Simulation summary

compound; space group; functional; remark; result
tetragonal K₂CdZrO₄; I-4; DFT-HSE06; doubtful: it relaxed to a cell whose proportions differ from the given one's by over 8%; theoretical direct gap E_g,dir 4.561 eV
trigonal LaY₂NO₂; P-3m1; DFT-PBEsol; -; electron-phonon resistivity at 300 K 21 μΩ-cm